DFT results

anisotropic Eliashberg theory in r²SCAN gives Ti3VC4 [Cmmm] a r2SCAN superconducting critical temperature from the anisotropic Eliashberg equations with any spin–orbit coupling (SOC) correction applied of 3.4 K. anisotropic Eliashberg theory in r²SCAN predicts that Sr₂Pd₄P₃ [I4̄m2] has a r2SCAN superconducting critical temperature from the anisotropic Eliashberg equations with any spin–orbit coupling (SOC) correction applied of 0.2 K. anisotropic Eliashberg theory in r²SCAN gives Ba₃ZnGa [Cmcm] a r2SCAN superconducting critical temperature from the anisotropic Eliashberg equations with any spin–orbit coupling (SOC) correction applied of 0.0 K. anisotropic Eliashberg theory in r²SCAN gives TbCoSi₂ [Cmcm] a r2SCAN superconducting critical temperature from the anisotropic Eliashberg equations with any spin–orbit coupling (SOC) correction applied of 1.2 K. anisotropic Eliashberg theory in r²SCAN predicts that Zr₂Ge [I4/mcm] has a r2SCAN superconducting critical temperature from the anisotropic Eliashberg equations with any spin–orbit coupling (SOC) correction applied of 0.0 K. anisotropic Eliashberg theory in r²SCAN gives B2 RuGa [Pm3̄m] a r2SCAN superconducting critical temperature from the anisotropic Eliashberg equations with any spin–orbit coupling (SOC) correction applied of 1.0 K. anisotropic Eliashberg theory in r²SCAN predicts that SrCu₄Si₃ [P4/mmm] (spin-orbit: if heavy) has a r2SCAN superconducting critical temperature from the anisotropic Eliashberg equations with any spin–orbit coupling (SOC) correction applied of 0.2 K. anisotropic Eliashberg theory in r²SCAN gives NiAs-type TiAs [P63/mmc] a r2SCAN superconducting critical temperature from the anisotropic Eliashberg equations with any spin–orbit coupling (SOC) correction applied of 0.2 K.